First-principles data

Crystal & Symmetry & System & Method & Remark & Result \\
\hline
pristine Cu$_2$O(111) surface & - & reaction Cu* + HCl(g) + pyridine(g) → Cu vacancy holding 1 H + CuCl(py)(g) (py = pyridine) at a top Cu atom (originally bonded to 1 O), 1.24 nm² cell & r²SCAN+rVV10 & not checked against measurements; its electronic state is in doubt & net reaction energy per atom removed -0.62 eV \\
hydrogen-passivated Si(110) surface with one H per outermost Si atom & - & surface Si atom (bonded to Si, and to 3 F of the adsorbate; 2.3 Å above the adsorbate-free surface's top heavy atom) beside reacted ClF3 (split into Cl (on Si) and 3 × F (on Si)), coverage 0.80 per nm² & r²SCAN on r²SCAN+rVV10 geometries & other products may be lower & Bader charge on Si in the ground state 2.17 e; atoms-in-molecules (AIM) charge on Si with the core vacancy present and its charge counted 2.21 e \\
the reaction Mo((CH3)3CN)2(N(CH3)2)2(g) + 2 SiH2I2(g) → MoSi2(s) + 2 CH3C(CH2)CH3(g) + 2 CH3NCH2(g) + 4 H2(g) + 2 I2(g) + N2(g) & - & - & rev-vdW-DF2 & this method missed its lab check, putting depositions too far uphill & ΔE$_{elec}$ of reaction 4.86 eV; free energy of reaction, ΔG$_r$, at 200 °C and a partial pressure of 1 bar for each gas -1.08 eV; free energy of reaction, ΔG$_r$, at 300 °C and a partial pressure of 1 bar for each gas -2.14 eV; free energy of reaction, ΔG$_r$, at 400 °C and a partial pressure of 1 bar for each gas -3.20 eV \\
4H-SiC & P6$_3$mc, hexagonal & $\mathrm{Ta_{Si}}$ defect, 4H polytype, charge 0, spin 1/2, on the quasi-cubic site of Si, about C1 symmetry, nucleus: Si with 4 C at 1.85 to 1.89 Å, 3.15 Å from the atom with the most spin, mean of 2 alike & r²SCAN on HSE06 geometries & not fully relaxed & spin density integrated over the atom's Voronoi cell 0.019 electrons \\
hydroxylated monoclinic HfO2(-111), with 2.3 terminal OH and 2.3 bridging OH per nm², after adding 3.1 HF per nm² & - & one impact of a neutral 25 eV Ar atom, incident along the normal, on a line that passes 0.31 Å from Hf 2.1 Å below the top and 1.68 Å from O 1.6 Å below the top, slab at 0 K, at the moment of the greatest force on the projectile & r²SCAN+rVV10 on r²SCAN geometries & not checked against measurements; one trajectory, not a mean & relative potential energy (reference: substrate at rest, projectile far from the surface) 20.61 eV \\
amorphous InGaZnO4 with 6.9 OH per nm² & - & band of the bend of OH bonded to Ga and In (mixed with the antisymmetric W-F stretch of F bonded to W; the 4th highest in wavenumber of 4 such; one mode per cell) at the reacting site before the step O-H* + O-WF5* → (O)2WF4* + HF (earlier: WF6 binds at O-H and loses F as HF), 1.2 nm² cell & PBEsol & not checked against measurements; one small patch, and a learned potential made the glass & IR band intensity per simulation cell (electric field along the surface normal) 0.0 km/mol \\
2H-WSe$_2$ & - & ($\mathrm{H_{i}}$ + $\mathrm{Mo_{W}}$) complex, 2H polytype, at the measured lattice, charge 0, C2v symmetry, local vibrational mode: the 3rd highest of 3 & r2SCAN & - & deuterium isotopic shift Δν in the harmonic approximation (D substituted for the defect H) -248.9 1/cm; harmonic frequency ratio r = ω(H)/ω(D) for deuterium substitution of the defect's hydrogen 1.410 \\
hydroxylated α-cristobalite SiO$_2$(101) (single silanols, 4.9 OH/nm²) & - & surface O atom (bonded to H and Si, and to Fe of the adsorbate; level with the adsorbate-free surface's top heavy atom) beside the adsorbed product of the step O-H* + Fe(iPr-amd)2 → O-Fe(iPr-amd)* + HiPr-amd (iPr-amd = N,N'-diisopropylacetamidinato), coverage 0.61 per nm² & HSE06 ΔSCF on r²SCAN+rVV10 geometries & its lab check passed, but had no case like this; the product may have lower forms; less sure, as electrons probably drifted into a level that the hole pulls down & binding energy E$_b$ of the oxygen 1s level with respect to the vacuum level of the surface without adsorbates (calibrated to one measured line) 539.12 eV; ΔBE(O 1s) vs. the substrate peak 1.17 eV \\
gaseous CaH2 & - & name: calcium dihydride & binary-encounter-Bethe (BEB) theory on G0W0 levels//ωB97X-D3(BJ) & not checked against measurements & ⟨σ$_{ion}$ v⟩ for Maxwellian electrons at kT_e = 2 eV 8.9e-16 m³/s; ⟨σ$_{ion}$ v⟩ for Maxwellian electrons at kT_e = 3 eV 4.9e-15 m³/s; ⟨σ$_{ion}$ v⟩ for Maxwellian electrons at kT_e = 5 eV 2.1e-14 m³/s; ⟨σ$_{ion}$ v⟩ for Maxwellian electrons at kT_e = 10 eV 7.1e-14 m³/s \\
Ga-Zn-O in the amorphous phase (Ga:Zn at. ratio 2:1) & - & Ga atom (bonded to 4 O; 3.54 Å from the defect) at an O vacancy with one H 3.4 Å away (charge +1; as H on metal; the missing O was bonded to 2 Ga and 1 Zn; the metals nearest to the vacant site are Ga at 1.7 Å, Ga at 2.0 Å, Zn at 2.1 Å, Ga at 3.3 Å and Zn at 3.4 Å) & HSE06 on r²SCAN geometries & such values missed their lab check; a learned potential made the glass & ⁷¹Ga quadrupole coupling constant (C_Q) -21.8 MHz \\
perovskite CaTiO3 with 2 Bi for Ca and 2 Sc for Ti in 8 formula units & - & one quasi-random cell, stress-free, space group P1, pseudocubic axes a ≤ b ≤ c & PBEsol on r²SCAN+rVV10 geometries & not checked against measurements & site-averaged aa component of the O Born effective charge tensor -2.98 e; average Born dynamical charge of O along b -2.92 e; average c-axis Born charge of oxygen -2.95 e \\
the gas-phase insertion SnCl2 + SiF2 → Sn(SiClF2)Cl & - & - & PBE0-D3(BJ)//ωB97X-D3(BJ) & - & ΔH of reaction at 298 K -107.6 kJ/mol \\
a Si vacancy near the interface of Si3N4 on Si(001) & - & 3.8 Å into the Si from interface 1, at a site bonded to 4 Si & HISS & one site in one model; the defect moves or rebonds away from this site; includes a wider rearrangement of the stack; the carrier is trapped on other atoms nearby; not converged with the cell's size; the same calculation in HSE06 missed its lab check & effective U for charge state +1 -0.25 eV \\
pristine Mo(110) & - & band of the umbrella of CH3 bonded to C (mixed with the antisymmetric deformation of CH3 bonded to C; the lower in wavenumber of 2 such; 2 modes per cell) at the reacting site after the step ZnEt2 → ZnEt* + Et*, 1.1 nm² cell & r²SCAN+rVV10 & such values missed their lab check in r2SCAN+rVV10; the product may have lower forms & minimum harmonic wavenumber among the band's modes 1388 1/cm; harmonic vibrational frequency of the band's highest mode 1419 1/cm \\
H_i near the HfO$_2$/GaN(0001) interface & - & 1.0 Å into the amorphous HfO2 from interface 1, the Ga face, (0001), of GaN against HfO2, bonded to 1 O at charge +1, bonded to 2 Hf at charge -1, Fermi level at the VBM of GaN, against H2 molecules & r2SCAN & one site in one model; not checked against measurements & formation energy (q = +1) -1.59 eV \\
bond scission of adsorbed CH$_2$CCH that gives CHCCH* and H* on rhodium (100) & - & - & harmonic transition-state theory on r²SCAN+rVV10//rev-vdW-DF2 & the same calculation in rev-vdW-DF2 missed its lab check on barriers & base-10 logarithm of the forward reaction rate constant in s⁻¹ at 200 °C 6.4; base-10 logarithm of the forward reaction rate constant in s⁻¹ at 300 °C 7.6; base-10 logarithm of the forward reaction rate constant in s⁻¹ at 400 °C 8.5; base-10 logarithm of the per-site reverse rate constant in s⁻¹ at 300 °C and unit coverages 7.0 \\
gaseous MoO2Cl(thf) & - & name: chlorodioxo(tetrahydrofuran)molybdenum & ωB97M-V//ωB97X-D3(BJ) & not checked against measurements & adiabatic IE 7.10 eV \\
MgO & - & ($\mathrm{Ti_{Mg}}$ + $\mathrm{F_{O}}$) complex, charge +1, spin 1, about C4v symmetry & HSE06 & - & N↑ − N↓ summed over all F atoms 0.05 electrons; N↑ − N↓ summed over all Mg atoms 0.05 electrons; N↑ − N↓ summed over all O atoms 0.21 electrons; N↑ − N↓ summed over all Ti atoms 1.68 electrons \\
amorphous phase of In-Ga-Zn-O with 3:1:1 cation stoichiometry & - & Ga atom (neighbours O at 1.84, 1.85 and 1.92 Å; nearest metal In at 2.98 Å; 1.63 Å from the defect) with the most spin in its sphere at an O vacancy with one H 2.9 Å away (charge 0; as H on metal; the missing O was bonded to 2 In, 1 Ga and 1 Zn; the metals nearest to the vacant site are Ga at 1.6 Å, In at 2.2 Å, In at 2.3 Å, Zn at 2.4 Å and Ga at 3.2 Å) & HSE06 on r²SCAN geometries & not checked against measurements; a learned potential made the glass; the structure isn't a minimum in HSE06; it may ionize in a larger cell; this method's Ga and In couplings were 30 to 70% too small in two measured radicals; the isotropic part lacks core polarization; this form is never the stable one in HSE06 & isotropic hyperfine coupling a$_{iso}$ of gallium-69 2527 MHz; ⁶⁹Ga principal HFCC (smallest in magnitude) 2452 MHz; principal value of A(⁶⁹Ga) with the second-largest magnitude 2455 MHz; ⁶⁹Ga hyperfine coupling A$_{zz}$ (largest-magnitude principal value) 2673 MHz \\
SiF$_3$-SiH$_2$SiH$_3$ + CH3CO3H reaction (aqueous Si-Si oxidation, cluster model of Si) & - & 3 further explicit waters, etchant at 1 mol/L, multistep oxidation & ωB97M-V/C-PCM//B3LYP-D4 & this method missed its lab check & free energy of activation ΔG$_{act}$ (25 °C, max. rise from reactants or any prior minimum) 62.7 kJ/mol; log₁₀(k$_{TST}$/s⁻¹) per bond (25 °C, [etchant] = 1 M) 1.8 \\
rhombohedral perovskite AlLaO$_3$ & - & $\mathrm{Pd_{Al}}$ defect & DD-RSH-CAM & less sure for a partly filled d or f shell; r2SCAN misplaces the host's 4f levels; a charge may not be stable; the host's gap may be too wide & transition level ε(0/+1) measured from the VBM 3.04 eV; transition level ε(0/+1) measured down from the CBM 3.37 eV; transition level ε(−1/0) measured from the VBM 3.26 eV; transition level ε(−1/0) measured down from the CBM 3.16 eV \\
Ni substituting for Al at the (112)[1-10] symmetric tilt grain boundary in θ-CuAl2 & - & substituting on the most compressed Al site, one solute atom per 0.83 nm² & r2SCAN & not checked against measurements & energy of the segregated solute minus that of the solute on a substitutional site in bulk CuAl$_2$ -1.04 eV \\
corundum (Al$_2$O$_3$) & - & $\mathrm{Pb_{Al}}$ defect, charge 0, spin 1/2, about C3 symmetry, nucleus: O with 4 Al at 1.81 to 2.01 Å, 4.21 Å from the atom with the most spin, mean of 3 alike & HSE06 & - & oxygen-17 hyperfine interaction tensor eigenvalue closest to zero -4.60 MHz; ¹⁷O principal hyperfine coupling constant (middle by magnitude) -4.68 MHz; ¹⁷O principal hyperfine coupling constant (largest in magnitude) -8.92 MHz; core correction A$_{1c}$ to the ¹⁷O Fermi-contact hyperfine coupling 0.98 MHz \\
TS2 (Zr(OH)$_3$-OZr(OH)$_3$ + H$_3$PO$_4$, Zr–O cleavage, ZrO$_2$ cluster model, aq.) & - & 4 further explicit waters, etchant at 1 mol/L, a path on which the metal first binds the new group; at this point: H transfer & B3LYP-D4/C-PCM & - & Zr(central)–O(leaving) bond length 2.320 Å; imaginary frequency magnitude 774 1/cm \\